{"formula": "orthorhombic Al7 Co1 Ta2 Ti2", "sg": "Imm2, orthorhombic", "case": "-1.5% (001) biaxial strain, out-of-plane dimension fixed", "xc": "SOGGA", "net magnetic moment μ [Bohr magnetons per atom]": 0.04}